Calculated properties

| Formula | Space group | Method | Remark | ΔE_mix vs. F222 TiGeSi and F222 ZrGeSi [meV atom⁻¹] |
|---|---|---|---|---|
| TiZrGe2Si2 | F222 | DFT (LDA) | doubtful: it includes the strain energy of another functional's geometry | 30.47 |